Computed values

- Mg2ZnV2O8 (C2/m, no. 12): LDA formation energy per atom -2.8 eV atom⁻¹
- ordered Cd0.5Hg0.5Te (P3m1, no. 156), lithium replacing mercury (site 2 of 2), substitution level 1/8: PBEsol energy of substitution -0.8 eV
- Cr7Ge (P4/mmm, no. 123), middle pair: MACE-MPA-0 (machine-learned potential) pair interaction energy (negative = attractive) 0.065 eV
- cadmium sulphide (Pmmn, no. 59), (010) surface plane, slab thickness = 12.7 Å: TASK VBM depth below vacuum 6.2 eV; vs measured: CdS (P63mc): ionisation energy 7.21 eV
- Cu4O3 (I41/amd), Mo substituting for Cu (2-fold site), 1 in 16: SOGGA D(E) averaged from about 0.4 eV below to about 0.4 eV above EF 0.483 states/eV per atom, largest on-site spin moment 2.208 μ_B
- Ta2RhCo (Pmmm, no. 47): LDA D(E) averaged from about 0.4 eV below to about 0.4 eV above EF 0.910 states/eV per atom
- Nb5V (C2/m, no. 12), (010) surface plane, slab thickness = 13.6 Å: PBEsol computed bandgap 0.0 eV
- CaTi2IrO8 (Cmmm), neutral Ir-on-Ti antisite, 24-atom cell: PBEsol D(E) averaged from about 0.4 eV below to about 0.4 eV above EF 0.405 states/eV per atom
- CaMg4Au2 (P42/mnm, no. 136), strontium replacing calcium, substitution level 1/4: r²SCAN+SOC D(E) averaged from about 0.4 eV below to about 0.4 eV above EF 0.390 states/eV per atom
- HfNbCN (P4mm, no. 99): rev-vdW-DF2 D(E) averaged from about 0.4 eV below to about 0.4 eV above EF 0.354 states/eV per atom
- Cd5ZnSTe5 (Pmm2, no. 25), neutral missing cadmium atom (site 2 of 5), 24-atom supercell, referenced to the pure elements: PBEsol defect formation enthalpy ΔHf 2.5 eV
- InAl5Te3Se3 (Cm, no. 8): r²SCAN+D3(BJ) (remark: doubtful) CBM effective mass 0.75 m_0
- germanium diphosphide (Pa-3, no. 205): WC (remark: doubtful: it includes the strain energy of another functional's geometry) formation energy per atom 0.0 eV atom⁻¹
- NaBa3P (P63/mmc): PET-OMat-S (machine-learned potential) cell volume per atom 55 A^3/atom
- Ti4Hf3C3N4 (I4mm, no. 107), oxygen replacing nitrogen (site 2 of 4), 25% O-doped: rev-vdW-DF2 D(E) averaged from about 0.4 eV below to about 0.4 eV above EF 0.348 states/eV per atom
- Hf2CoNi3Si4 (P-4m2): r2SCAN bulk elastic modulus 189 GPa
- Mn3Fe2Co2 (R-3m), (11-20) surface, 3.6 Å film: PBEsol (remark: doubtful) average nearest-neighbor distance 2.347 Å, slab thickness d between the centres of the outermost atoms 2.708 Å, min. internuclear distance 2.248 Å
- delafossite CuGaO2 (R-3m), Zr substituting for Cu, 25% Zr: HSE06 (remark: doubtful: differences from other cells or methods may come from unequal k-meshes, smearings or other settings) largest on-site spin moment 0.791 μ_B
- cobalt (P6/mmm, no. 191), (0001) surface plane, slab thickness = 3.2 Å: PBEsol+SOC magnetization M 1.7 μ_B/atom
- Zr3SiO (Cmcm, no. 63), (100) surface plane, slab thickness = 7.0 Å: HSE12s computed bandgap 0.0 eV
- Y8SiTe3Se3 (R-3m): rev-vdW-DF2 D(E) averaged from about 0.4 eV below to about 0.4 eV above EF 0.467 states/eV per atom
- TiMo2 (P-3m1, no. 164), (10-11) surface plane, slab thickness = 8.9 Å: r²SCAN+rVV10+SOC D(E) averaged from about 0.2 eV below to about 0.2 eV above EF 1.171 states/eV per atom
- BaCuSF (P4/nmm), (100) surface, 8.1 Å film: r2SCAN VBM depth below vacuum 3.6 eV
- ordered Sr0.75Ca0.25S (Cmmm, no. 65): PBEsol cell volume per atom 26 A^3/atom
- RhSbO4 (P21/c, no. 14): r2SCAN computed lowest direct bandgap 1.094 eV
- InSb2S4F, magnesium replacing antimony (5-fold site) in a sheet, substitution level 1/8: EV93 (remark: doubtful) VBM depth below vacuum 5.3 eV
- NiPS (Pca21, no. 29), neutral missing nickel atom, 24 atoms per supercell: HSE06 D(E) averaged from about 0.4 eV below to about 0.4 eV above EF 0.341 states/eV per atom
- LaBiAl2O6 (R32, no. 155), lead replacing bismuth, substitution level 1/4: PBEsol energy of substitution 1.2 eV
- LiRh4GaO8 (F-43m, no. 216), neutral antisite gallium on the rhodium sublattice, 56 atoms per supercell: r2SCAN avg. 1NN radial relaxation around the defect (+ outward, − inward) -0.048 Å, largest displacement magnitude among host-lattice atoms 0.065 Å
- Sc2ZrIn (I-4m2, no. 119), (100) surface plane, slab thickness = 4.3 Å: r2SCAN E_surf 1.3 J/m^2
- W2MoCo3 (Pmm2, no. 25): HSE06 D(E) averaged from about 0.2 eV below to about 0.2 eV above EF 0.685 states/eV per atom
- Co3C2Se2O10 (C2/m, no. 12), neutral antisite cobalt on the selenium sublattice, 34 atoms per supercell: HSE06 (remark: doubtful: the cells may be in different spin or electronic states, so their differences needn't come from the stated change) computed widest DOS gap near the Fermi level EF 0.858 eV, computed E_LUMO − E_HOMO 0.858 eV